Simulation summary

We ran PBEsol ΔSCF on r2SCAN+rVV10 geometries on a Zn atom (bonded to 2 C, and to 2 N of the surface) of intact adsorbed ZnEt2 on bare β-Si3N4(10-10) (coverage 0.76 per nm²) (remark: its lab check passed, but had no case like this; its calibration, in a metal, may not carry over; at best metastable, as a reacted form is lower) and found that its core-level Zn 2p3/2 binding energy (from the vacuum level of the adsorbate-free surface, calibrated to one measured line) is 1025.71 eV.
We ran r2SCAN ΔSCF on r2SCAN+rVV10 geometries on a Zn atom (in C2H5Zn; bonded to C, and to 2 O of the surface) of reacted ZnEt2 (split into C2H6OZn (with OH from the slab, on O) and C2H5 (on Ge)) on Ge(100)-(2×1), with one OH and one H on each dimer, and every OH on the same side of the row (coverage 0.78 per nm²) (remark: its lab check passed, but had no case like this; its calibration, in a metal, may not carry over; other products may be lower) and found that its core-level Zn 2p3/2 binding energy (from the vacuum level of the adsorbate-free surface, calibrated to one measured line) is 1026.47 eV.